* α-In2Se3-type monolayer GaInTe3 (Te-Ga-Te-In-Te, bottom to top), reversed form, fourfold metal above, in the cell of the polar form with fourfold metal below: PBEsol with spin-orbit coupling (remark: not checked against measurements) VB maximum at 0.32 of the Γ-to-M segment (upper vacuum level set to zero) -4.592 eV, CB minimum w.r.t. the vacuum above the top surface (k at 0.95 of Γ→M) -4.316 eV
* corundum (Al2O3), (V_Al + Hf_Al) complex, charge +1, spin 3/2, about C1 symmetry, nucleus: O with 4 Al at 1.85 to 2.09 Å, 2.31 Å from the atom with the most spin: PBEsol on HSE06 geometries (remark: the ground state is unsure) isotropic hyperfine interaction with the oxygen-17 nucleus -7.77 MHz, axial component of the ¹⁷O hyperfine tensor, (A∥ − A_iso)/2 -8.54 MHz, e²qQ/h for ¹⁷O 3.39 MHz, site spin magnetisation (Voronoi-cell integration) 0.157 electrons